the reaction SiH2* → SiH* + H* on Si-terminated Mo5Si3(110) by RPBE//rev-vdW-DF2 → reaction barrier measured from the adsorbed reactant 0.24 eV
4-layer stack of InSe in AbbA BccB CaaC AbbA stacking, atomic planes listed from the bottom, A/B/C for anions and a/b/c for cations by rev-vdW-DF2 with spin-orbit coupling (remark: not checked against measurements) → E_VBM − E_vac (top-side vacuum, k at 0.15 of Γ→K) -5.609 eV, contribution of layer 1 from the bottom to the valence band maximum 15 %, contribution of layer 2 from the bottom to the valence band maximum 34 %, contribution of layer 3 from the bottom to the valence band maximum 35 %, contribution of layer 4 from the bottom to the valence band maximum 16 %, conduction band minimum at Γ relative to the top vacuum level -5.033 eV
hexagonal gallium nitride, K_Ga, energetically preferred configuration in each charge state by HSE (remark: not checked against measurements) → defect level E(-1/-2) − E_v, hydrostatic strain with ΔV/V₀ = -1.5% 1.636 eV, defect level E(-1/-2) − E_v, hydrostatic strain with ΔV/V₀ = +1.5% 1.612 eV, CTL (-1/-2) referenced to the valence band edge, -2% in-plane biaxial strain on (001) 1.594 eV, CTL (-1/-2) referenced to the valence band edge, +2% in-plane biaxial strain on (001) 1.488 eV, CTL (-1/-2) from the valence band edge at -1% strain, [100] uniaxial loading, most favourable orientation 1.593 eV, CTL (-1/-2) from the valence band edge at +1% strain, [100] uniaxial loading, most favourable orientation 1.594 eV
non-crystalline In–Ga–Zn oxide with [In]:[Ga]:[Zn] = 1:1:4, O atom (bonded to 4 Zn at 1.91 to 2.18 Å), pristine structure from quench run 4 by r2SCAN with semicore states (remark: such values missed their lab check; a learned potential made the glass; the sign means little, as η is near 1) → oxygen-17 quadrupolar coupling C_Q -1.08 MHz
a-SiO2 (4.1 OH/nm²), reaction O-H* + TiI4 → O-TiI3* + HI, lateral cell area 1.45 nm², under 10 Pa of gas by transition-state theory on r2SCAN+rVV10 (remark: this method missed its lab check on sticking probabilities; a lower path may exist; one patch of a glass that a learned potential made; the slab has a lower form) → base-10 logarithm of the per-site net rate in s⁻¹ at 150 °C, assuming no competing reactions 2.3, base-10 logarithm of the per-site net rate in s⁻¹ at 250 °C, assuming no competing reactions 1.4, base-10 logarithm of the per-site net rate in s⁻¹ at 350 °C, assuming no competing reactions 0.8, base-10 logarithm of the per-site net rate in s⁻¹ at 450 °C, assuming no competing reactions 0.5
gas-phase reaction CH3F → CHF + H2 by CCSD(T)//PBE0-D3(BJ) (remark: not checked against measurements) → enthalpy of reaction at 298 K 380.1 kJ mol⁻¹
gas-phase reaction MoOCl4 + H2 → Mo(O)HCl3 + HCl by CCSD(T)//PBE0-D3(BJ) (remark: not checked against measurements) → one-step enthalpic barrier at 298 K, measured from the isolated reactants 132.4 kJ mol⁻¹
SiClF2 adsorbed on the silicon-terminated (021) face of the C49 polymorph of TiSi2 (a axis shortest, b axis longest) by rev-vdW-DF2 → net Bader charge of the adsorbate -0.34 e, ΔWF on adsorption, 1.36 nm² per adsorbate 0.19 eV, highest adsorbate normal-mode frequency (harmonic approximation) 873 cm⁻¹
AlH2F adsorbed on Rh(111) by rev-vdW-DF2 (remark: a bond is so stretched that an adsorbate may be little more than its pieces) → ΔE_ZPE upon adsorption 0.03 eV, net Bader charge of the adsorbate 0.90 e, ΔWF on adsorption, 1.01 nm² per adsorbate 0.39 eV, highest adsorbate normal-mode frequency (harmonic approximation) 1854 cm⁻¹
clean α-Al2O3(0001), surface Al atom (bonded to 5 O; 1.5 Å below the adsorbate-free surface's top heavy atom) beside intact adsorbed SiHCl3, at a coverage of 0.73/nm² by HSE06 ΔSCF on r2SCAN+rVV10 geometries (remark: its lab check passed, but had no case like this; at best metastable, as a reacted form is lower; a bond of the surface opens) → ΔBE(Al 2p3/2) vs. the substrate peak 0.24 eV
clean (110) surface of tungsten, reaction CHO2* → CHO* + O* at a full inhibitor layer of HCOOH (bound by HCOOH → CHO2* + ½ H2; 7.4 per nm²), A = 1.48 nm² per cell by transition-state theory on optB88-vdW//r2SCAN+rVV10 (remark: r2SCAN+rVV10 missed its lab check on layers' densities and losses; a higher saddle may lie on the way; the loss may only thin the layer; the product can fall back, so it assumes a further step that takes 1 s; the products may lie far above their lowest places; with estimated vibrations) → base-10 logarithm of the per-site net rate in s⁻¹ at 150 °C, assuming no competing reactions -18.4, base-10 logarithm of the per-site net rate in s⁻¹ at 250 °C, assuming no competing reactions -14.9, base-10 logarithm of the per-site net rate in s⁻¹ at 350 °C, assuming no competing reactions -12.6, base-10 logarithm of the per-site net rate in s⁻¹ at 450 °C, assuming no competing reactions -10.9
ordered Hf0.5Zr0.5O2 (P-1), Ga_Zr, ordered compound, μ_i set to the pure elements by HSE (remark: a hybrid suits this metal reservoir poorly; not checked against measurements) → formation energy for E_F in the middle of the band gap 6.39 eV, q minimizing the formation energy E_f(q) at E_F = E_g/2 above the VBM -1 e, defect formation energy of the +1 charge state for E_F at the valence band edge 6.77 eV, defect formation energy of the -1 charge state for E_F at the valence band edge 9.12 eV, defect formation energy of the -3 charge state for E_F at the valence band edge 19.93 eV
TaPd (P4/nmm), r²SCAN geometry by GGA-PBEsol → product of bulk resistivity and electron mean free path for current along a, with constant mean free path 9.83 ×10⁻¹⁶ Ω m², ρ₀λ product along c (constant mean free path approximation) 18.8 ×10⁻¹⁶ Ω m², constant-mean-free-path ρλ (harmonic mean over the three principal axes) 11.7 ×10⁻¹⁶ Ω m²
solid Ga(PMe3)H3, molecular crystal in the P21/m structure, primitive cell of 2 formula units by r2SCAN+rVV10//rev-vdW-DF2 (remark: the same calculation in rev-vdW-DF2 missed its lab check on differences between like compounds; melting and decomposition are ignored) → log10 of the vapor pressure in Pa at -25 °C -1.1, log10 of the vapor pressure in Pa at 25 °C 1.6, log10 of the vapor pressure in Pa at 75 °C 3.5, sublimation point at 1 Torr 310 K
Li2RhGa (F-43m) by r2SCAN + SOC (remark: not checked against measurements) → product of bulk resistivity and electron mean free path, ρ₀λ, for constant mean free path 9.60 ×10⁻¹⁶ Ω m²
the gas-phase dissociative electron attachment e⁻ + InMe(OMe) → In(OMe)⁻ + CH3 by r2SCAN-D4//ωB97X-D3(BJ) (remark: not checked against measurements) → thermochemical threshold at 0 K 0.35 eV
amorphous InGaZnO4 (cooled at 270 K/ps), O atom (bonded to 1 Ga and 2 Zn at 1.78 to 1.92 Å), defect-free, quenched sample 1 by r²SCAN (remark: such values missed their lab check; a learned potential made the glass) → oxygen-17 quadrupolar coupling C_Q -4.95 MHz, electric field gradient asymmetry parameter 0.88
hydroxylated monoclinic ZrO2(001), with 7.5 bridging OH per nm², reaction O-H* + O-Hf(NEtMe)3* → (O)2Hf(NEtMe)2* + HNEtMe (later ligand exchange; following O-H* + Hf(NEtMe)4 → O-Hf(NEtMe)3* + HNEtMe; the grafted Hf is bonded to two O and one OH of the surface), 1.07 nm² cell by HSE06-D3(BJ)//r2SCAN+rVV10 (remark: r2SCAN+rVV10 missed its lab check on barriers) → activation energy 0.39 eV, E_a,rev (from adsorbed products) 1.32 eV, overall energy barrier including desorption (largest rise from any state to a later one) 1.32 eV
diamond cubic silicon, S_Si, total magnetic moment 1 μB for q = +1 and 0 μB for q = 0 by r²SCAN (remark: such values missed their lab check) → structural relaxation energy of the q = +1 state from the atomic positions of the q = 0 state 0.02 eV, dimensionless Huang–Rhys coupling constant S for the defect relaxing in charge state +1 from its charge 0 geometry 0.46, ħΩ (charge +1, +1/0 configuration coordinate) 36 meV, structural relaxation energy of the q = 0 state from the atomic positions of the q = +1 state 0.02 eV, dimensionless Huang–Rhys coupling constant S for the defect relaxing in charge state 0 from its charge +1 geometry 0.45, ħΩ (charge 0, +1/0 configuration coordinate) 36 meV
Si(001)-(2×1)-H surface, one C atom located just below the surface reaction site, reaction SiCl2(g) + H* → SiHCl2* (insertion in a surface bond) at a surface Si atom, A = 2.36 nm² per surface cell by RPBE//r2SCAN+rVV10 (remark: not checked against measurements) → E_a from the adsorbed state 0.43 eV, saddle-point energy relative to the separated reactants 0.81 eV, E_a,rev 1.83 eV, maximum uphill energy along the reaction pathway, from any state to any later one 0.81 eV
clean TiN (100) facet, bis(ethylcyclopentadienyl)ruthenium adsorbed on a full inhibitor layer of isopropanol (bound by iPrOH → C3H7O* + ½ H2; 5.0 per nm²), lateral cell area 1.78 nm², under 10 Pa of gas by transition-state theory on rev-vdW-DF2//r2SCAN+rVV10 (remark: not checked against measurements; its electronic state is in doubt; with estimated vibrations) → log10 of the equilibrium fractional coverage by the intact molecule at 250 °C, ignoring reactions -10.3
fluorinated (-111)-oriented surface of monoclinic-phase HfO2 with fluorine at 18.3 atoms per square nanometre, recoil ejection of F from the surface, single trajectory, F bonded to 2 Hf atoms of the slab and 0.78 Å lower than the highest atom, given 8.674 eV of kinetic energy along the outward normal, 1.31 nm² supercell, T = 0 K by r2SCAN molecular dynamics → fluorine height increase Δh at 5.89 fs 0.54 angstrom, fluorine height increase Δh at 12.54 fs 1.07 angstrom, fluorine height increase Δh at 19.02 fs 1.51 angstrom, fluorine height increase Δh at 28.17 fs 2.04 angstrom, fluorine height increase Δh at 38.96 fs 2.56 angstrom, fluorine height increase Δh at 51.13 fs 3.08 angstrom
beta-silicon nitride, H_i–Al_Si center, charge 0, C1 symmetry, local vibrational mode: the 3rd highest of 5, a bend or wag of H across its bond to N by RPBE at r2SCAN's lattice → harmonic wavenumber 1203 cm⁻¹
non-crystalline In–Ga–Zn oxide with [In]:[Ga]:[Zn] = 2:3:1, O atom (bonded to 1 In, 1 Ga and 2 Zn; to 1 In, 1 Ga and 1 Zn without the defect; 2.85 Å from the defect) at an O vacancy (charge +2; the missing O was bonded to 2 Ga and 1 Zn; nearest metals Zn at 1.6 Å, Ga at 2.4 Å, Ga at 2.7 Å, Zn at 3.5 Å and Ga at 3.5 Å) by r²SCAN (remark: such values missed their lab check; a learned potential made the glass) → oxygen-17 quadrupolar coupling C_Q -1.46 MHz, electric field gradient asymmetry parameter 0.65